DFT results

AgNiFeF6 in P-31c, at 300 K by r2SCAN+U -> intragranular κ_lat along the a axis (grain size 100 nm) 2.1 W/mK, grain-interior phonon thermal conductivity parallel to b at 100 nm grain size 2.1 W/mK, intragrain lattice thermal conductivity along c for a grain size of 100 nm 0.97 W/mK
SrSbO2Cl in Cmcm, at 300 K by r2SCAN -> median mean free path Λ of thermal energy carriers 16 nm, thermal-conductivity-weighted median phonon group velocity 2.4 km/s, median phonon lifetime (heat-carrying modes) 7.5 ps
Ti3Ni4Bi2Sb2 in I-42m by HSE06 + spin-orbit coupling -> intrinsic σ/τ along the a axis at 300 K 1.6e-05 ×10¹⁸ per Ω m s, intrinsic σ/τ along the a axis at 600 K 0.021 ×10¹⁸ per Ω m s, intrinsic σ/τ along the a axis at 900 K 0.29 ×10¹⁸ per Ω m s, c-axis electrical conductivity per relaxation time σ/τ of the undoped material at 300 K 1.5e-05 ×10¹⁸ per Ω m s, c-axis electrical conductivity per relaxation time σ/τ of the undoped material at 600 K 0.017 ×10¹⁸ per Ω m s, c-axis electrical conductivity per relaxation time σ/τ of the undoped material at 900 K 0.24 ×10¹⁸ per Ω m s
KAuS in Cmcm, at 300 K by r2SCAN+rVV10 -> intragranular κ_lat along the a axis (grain size 100 nm) 1.9 W/mK, grain-interior phonon thermal conductivity parallel to b at 100 nm grain size 0.78 W/mK, intragrain lattice thermal conductivity along c for a grain size of 100 nm 1.1 W/mK
BaTh(PO4)2 in C2/c by r2SCAN -> calculated minimum direct band gap 5.84 eV, calculated band gap including spin-orbit coupling 5.73 eV
Sr2ScF7 in P2_1/c, at 300 K by r2SCAN -> κ_ph ∥ a 1.7 W/mK, b-direction phonon thermal conductivity k_ph 1.7 W/mK, κ_ph ∥ c 1.8 W/mK
Hf2Ni2GaBi in I-42d by r2SCAN + spin-orbit coupling (remark: The undoped crystal's own electrons and holes change the coefficient by 10 μV/K or more up to 10¹⁹ per cm³ at 600 K and up to 10²⁰ at 900 K, and the second set's often at heavier doping and lower temperature too. Those values, of which some even have their sign reversed, hang on the gap, and on giving electrons and holes the same relaxation time. HSE06 gives these bands a gap of 0.42 eV) -> intrinsic σ/τ at 300 K 0.00052 ×10¹⁸ per Ω m s, intrinsic σ/τ at 600 K 0.13 ×10¹⁸ per Ω m s, intrinsic σ/τ at 900 K 1.1 ×10¹⁸ per Ω m s
La4N2Te2S in C2/m, at 300 K by r2SCAN+rVV10 -> median speed of heat-carrying phonons along the highest-κ direction 1.5 km/s, median relaxation time τ of the heat carriers in the direction of maximum thermal conductivity 10 ps
Ag2AlF5 in Immm, at 300 K by r2SCAN -> phonon frequency below which 50% of the heat is carried 69 cm⁻¹, phonon frequency below which 90% of the heat is carried 437 cm⁻¹
VPt8 in I4/mmm by r2SCAN -> site-projected magnetic moment of V 0.58 Bohr magnetons
Ag2MgSiSe3S in Cm by r2SCAN + spin-orbit coupling -> intrinsic conductivity per unit relaxation time (σ/τ) along the best-conducting principal axis at T = 900 K 0.0020 ×10¹⁸ per Ω m s, undoped electrical conductivity over relaxation time along the second principal axis at 900 K 0.0018 ×10¹⁸ per Ω m s, lowest principal conductivity over scattering time at 900 K without doping 0.0015 ×10¹⁸ per Ω m s
beta-Sn in I41/amd by r2SCAN -> plasma energy ħω_p 9.1 eV, RMS Fermi speed 1.40 ×10⁶ m/s, spin-summed Fermi-level DOS 0.44 per eV per atom, Eliashberg coupling constant λ 0.78, λ_tr 0.76, median phonon energy weighted by α_tr²F(ω)/ω 9.9 meV; vs expt.: electron–phonon coupling constant = 0.69 (by McMillan's formula, from measured Tc with mu*=0.1 and mean phonon frequency 110 K)
BaCaMgP2 in Cmc2_1 by r2SCAN and r2SCAN+rVV10 (remark: signs depend on the cell's orientation) -> electronic part of the linear electro-optic coefficient r33 2.52 pm/V, electronic part of the linear electro-optic coefficient r42 -0.06 pm/V, electronic part of the linear electro-optic coefficient r23 -0.06 pm/V, electronic part of the linear electro-optic coefficient r13 0.29 pm/V, electronic part of the linear electro-optic coefficient r51 0.30 pm/V
HfTi2Pd4Sb4 in I-42m by r2SCAN + spin-orbit coupling (remark: The undoped crystal's own electrons and holes change the coefficient by 10 μV/K or more up to 10¹⁸ per cm³ at 600 K and up to 10¹⁹ at 900 K, and the second set's often at heavier doping and lower temperature too. Those values hang on the gap, and on giving electrons and holes the same relaxation time) -> intrinsic Seebeck coefficient at 600 K with DOS scattering 123 uV/K, intrinsic Seebeck coefficient at 900 K with DOS scattering 63 uV/K
Ta9NbO25 in I-4 by r2SCAN (remark: signs depend on the cell's orientation) -> ionic contribution to the clamped EO tensor element r41 0.30 pm/V, ionic contribution to the clamped EO tensor element r63 0.14 pm/V, ionic contribution to the clamped EO tensor element r13 -0.14 pm/V, ionic contribution to the clamped EO tensor element r51 0.03 pm/V
La2MoO6 in I4_1/acd, mobile holes (h⁺) by r2SCAN + spin-orbit coupling -> Seebeck coefficient (1e+18 cm⁻³ doping, 600 K) 810 uV/K, Seebeck coefficient (1e+19 cm⁻³ doping, 600 K) 612 uV/K, Seebeck coefficient (1e+20 cm⁻³ doping, 600 K) 413 uV/K, Seebeck coefficient (1e+21 cm⁻³ doping, 600 K) 214 uV/K